Q: What does HSE06 give for an In-on-Hf substitution complexed with H at an interstitial site (In(Hf)–H(i)) in baddeleyite-type hafnium oxide (N↑ − N↓ equivalent to 0 μB at q = 0 and 1 μB at q = -1) (remark: one charge is never the lowest (negative U))?
A: The mass-weighted structural difference ΔQ = (Σ m_i ΔR_i²)^½ between charge states 0 and -1 is 2.32 amu^½ Å and the maximum atomic displacement between charge states 0 and -1 is 0.19 Å.

Q: What does r2SCAN on r2SCAN+rVV10 geometries give for a surface Pt atom (bonded to 9 Pt, and to Ti of the adsorbate; level with the adsorbate-free surface's top heavy atom; one of 2 alike) beside the adsorbed product of the step TiCl3* → TiCl2* + Cl* (earlier: TiCl4 dissociates at its bond to Cl) on pristine Pt(111) (adsorption density 0.94 nm⁻²) (remark: the program warned about the relaxation's electronic state; the product may have lower forms)?
A: The ground-state Bader charge of Pt is -0.06 e and the net Bader charge of the core-ionized platinum atom, core-hole charge included is 0.01 e.